With GGA-PBEsol, we obtain for CsCuF<sub>6</sub> in R-3 a shear modulus (Hill average) of 5.04 GPa, a Young's modulus (Hill average) of 13.52 GPa, an elastic constant C11 of 22.88 GPa, an elastic constant C12 of 11.79 GPa and an elastic constant C13 of 6.03 GPa.
With SevenNet-l3i5 (machine-learned potential), we obtain for Ca<sub>4</sub>SbBr<sub>5</sub> in C2/m a shear modulus (Hill average) of 6.26 GPa, a Young's modulus (Hill average) of 16.13 GPa, a Poisson's ratio (Hill average) of 0.288, a longitudinal speed of sound in a polycrystal of 2.534 km/s, a transverse speed of sound in a polycrystal of 1.382 km/s and an elastic Debye temperature of 140.9 K.
Calculations on BiSb<sub>3</sub>P<sub>4</sub>Se<sub>4</sub> in P1 (using the BiSb<sub>3</sub>P<sub>4</sub>S<sub>4</sub> cell parameters) with r2SCAN+D3(BJ) yield a shear modulus (Hill average) of 14.60 GPa, a Young's modulus (Hill average) of 36.95 GPa and a Poisson's ratio (Hill average) of 0.265.
With GGA-PBEsol, we obtain for Cd2PCl in R3m a shear modulus (Hill average) of 9.21 GPa, a Young's modulus (Hill average) of 25.27 GPa, an elastic constant C11 of 70.23 GPa, an elastic constant C12 of 48.27 GPa, an elastic constant C13 of 15.19 GPa and an elastic constant C33 of 35.23 GPa.
With PET-OMat-S (machine-learned potential), we obtain for chromium titanium aluminum carbide in P6<sub>3</sub>/mmc a shear modulus (Hill average) of 119.1 GPa, a Young's modulus (Hill average) of 285.1 GPa, an elastic constant C11 of 311.8 GPa, an elastic constant C12 of 69.81 GPa, an elastic constant C13 of 92.29 GPa and an elastic constant C33 of 277.8 GPa. In the lab, it shows a shear modulus of 133 GPa (ceramic) and a Young's modulus of 315 GPa (ceramic).
Calculations on Mg<sub>6</sub>NAsBi<sub>2</sub> in Fm-3m with MACE-MPA-0 (machine-learned potential) yield a shear modulus (Hill average) of 20.80 GPa, a Young's modulus (Hill average) of 55.25 GPa, an elastic constant C11 of 86.43 GPa, an elastic constant C12 of 37.10 GPa, an elastic constant C44 of 18.56 GPa and a Poisson's ratio (Hill average) of 0.328.
Calculations on Hg<sub>3</sub>SbI<sub>3</sub> in Pm with PET-OMAD-S (machine-learned potential) yield a shear modulus (Hill average) of 6.23 GPa, a Young's modulus (Hill average) of 16.37 GPa, a Poisson's ratio (Hill average) of 0.314, a longitudinal speed of sound in a polycrystal of 1.868 km/s, a transverse speed of sound in a polycrystal of 0.972 km/s and an elastic Debye temperature of 94.89 K.
Calculations on V<sub>4</sub>Re in I4/m with PET-OMat-S (machine-learned potential) yield a shear modulus (Hill average) of 50.89 GPa, a Young's modulus (Hill average) of 141.1 GPa, an elastic constant C11 of 281.6 GPa, an elastic constant C12 of 187.6 GPa, an elastic constant C13 of 147.6 GPa and an elastic constant C33 of 340.8 GPa.